Calculated properties

Si<sub>3</sub>H<sub>8</sub> on the Si-terminated (112) surface of tetragonal MoSi<sub>2</sub> bearing 2.4 (CH<sub>3</sub>)<sub>3</sub>CN species per nm², 1.65 nm² cell | optB88-vdW//rev-vdW-DF2 (remark: the same calculation in rev-vdW-DF2 missed its lab check on clean surfaces) | energy of adsorption (negative = exothermic) -0.57 eV
atomic Cl adsorbed on Si-terminated NiSi2(111) precovered with 3.5 CH3 per nm², 1.15 nm² cell | RPBE//rev-vdW-DF2 (remark: the same calculation in rev-vdW-DF2 missed its lab check on clean surfaces) | energy of adsorption (negative = exothermic) -3.12 eV | ΔE<sub>ads</sub> relative to the clean surface (positive = weaker adsorption) 0.09 eV